First-principles data

Formula & Space group & System & Functional & Result \\
\hline
CdSiSeTe2 & - & sheet, +0.5% uniaxial strain in its plane, at right angles to a shortest lattice vector & PBEsol & computed VBM–CBM gap 0.00 eV \\
fluorite-type LuH2 & - & - & PBEsol & near-Fermi-level density of states (DOS, window half-width ≈ 0.2 eV) 0.192 states/eV per atom; ⟨vF⟩ 7.191 10⁵ m/s \\
ordered Si0.5Sn0.5 & F-43m & - & PBEsol & volume per atom 27.0 Å^3/atom \\
Cd4Sb6ICl & C2 & - & r2SCAN & hole conductivity effective mass (directional harmonic mean) 0.572 m0 \\